First-principles data

Q: What does PBE give for perovskite InCrO3?
A: The bulk modulus is 188 GPa.

Q: What does diffusion Monte Carlo on cohesion (with LDA's fixed nodes) give for CaBr2F8 (P4/mcc)?
A: The atomisation energy per atom calculated with diffusion QMC is 2.66 eV per atom.

Q: What does r²SCAN+U give for LiV4O8 (Cc)?
A: The maximum local magnetic moment is 1.31 μ_B, the magnetization is 0.48 T and the energy of the lowest non-ferromagnetic order relative to the ferromagnetic state is 31 meV per magnetic atom.

Q: What does r2SCAN give for Fe3CoB2 (Fmm2)?
A: The density is 7.63 g/cm³, the ΔE vs. competing phases is 16 meV/atom, the atomization energy per atom is 5.42 eV per atom and the D(EF) is 0.50 per eV per atom.

Q: What does r2SCAN give for Ta2WB2P2 (P6_3/mmc)?
A: The magnetization M is 0.00 μ_B/atom.

Q: What does r²SCAN linear response, Monte Carlo give for copper iron selenide (P-42m)?
A: The Néel temperature from linear-response theory is 796 K.

Q: What does r²SCAN+rVV10 give for CuZn4As3 (Cm)?
A: The volume per atom is 18.5 Å3/atom.

Task: estimate the r2SCAN result for Nb5Si3C Nowotny phase.
Answer: volume per atom 14.7 Å3/atom